Calculated properties

Compound, Space group, Method, Remark, ΔEf [eV per atom]
La4NP2Bi, Cmcm, SG4, doubtful: it includes the strain energy of another functional's geometry, -1.34